First-principles data

Q: What does PET-OMAD-S+D3(BJ) (machine-learned potential) give for orthorhombic Al8N7As (space group Fmm2, no. 42)?
A: The θD from the mean sound velocity is 742.4 K.

Task: estimate the DFT-PBEsol result for orthorhombic TaCr2InB4 (space group Pmmm, no. 47).
Answer: θD from the mean sound velocity 536.5 K